We ran r²SCAN on Ge substituting for P (site 1 of 2) in Al2NP (Cm) (1 in 8) (remark: doubtful: the cells may be in different spin or electronic states, so their differences needn't come from the stated change) and found that its calculated widest gap in the density of states around E_F is 0.337 eV.

When the Se_S defect in triclinic ordered ReS0.5Te1.5 (P-1) (1 in 6) is calculated with r2SCAN+D3(BJ), the calculated widest gap in the density of states around E_F is 0.529 eV and the calculated E_gap (HOMO-LUMO) is 0.529 eV.